1. a-SiO2 with an OH site density of 4.1 sites/nm², reaction O-[C4H12NSi]* + HfCp(NMe2)3 → O-Hf(C5H5)(NMe2)2* + [C4H12NSi]NMe2 (HfCp(NMe2)3 = (cyclopentadienyl)tris(dimethylamido)hafnium) at a full inhibitor layer of bis(dimethylamino)dimethylsilane (bound by SiMe2(NMe2)2 + H* → SiC4H12N* + C2H7N; 2.1 per nm²), less one molecule per cell,, 1.45 nm² slab cell, gas phase at 10 Pa: transition-state theory on ωB97M-V//r²SCAN+rVV10 (remark: not checked against measurements; one patch of a glass that a learned potential made; the reference layer relaxed to a lower form; the slab has a lower form; with estimated vibrations) log10 of the rate constant of the reaction from the adsorbed state in s⁻¹ (250 °C) -6.5